Calculated properties

Task: estimate the PBEsol result for a C-on-O substitution in periclase (MgO) (relaxed off-site C, interstitial–vacancy-like configuration, defect charge +4).
Answer: C–Mg distance (5th to 7th nearest Mg among the neighbors of C and of its initial site) 3.61 Å and C–Mg stretching force constant for the 5th to 7th nearest Mg among the neighbors of C and of its initial site 0.7 eV/Å²